Calculated properties

crystal	symmetry	functional	remark	mixing energy relative to PbSnSe$_{2}$ and PbSnTe$_{2}$ in the P21/m structure [meV per atom]
Pb$_{4}$Sn$_{4}$Te$_{5}$Se$_{3}$	Cm	HSE	doubtful: it includes the strain energy of another functional's geometry	34.46